Computed values

When NbMoS4 (space group No. 8) is calculated with DFT (r2SCAN) (remark: doubtful: it includes the strain energy of another functional's geometry), the heat of formation is -1.08 eV/atom.

We ran DFT (LDA) on PtPdSi2 (space group No. 31) (remark: doubtful: it includes the strain energy of another functional's geometry) and found that its heat of formation is -0.67 eV/atom.

We ran DFT (LDA) on ZrTiSn3Se10 (space group No. 8) (remark: doubtful: it includes the strain energy of another functional's geometry) and found that its heat of formation is -0.63 eV/atom.

When Ta4CP3 (space group No. 221) is calculated with PET-OMat-S (machine-learned potential), the heat of formation is -0.24 eV/atom.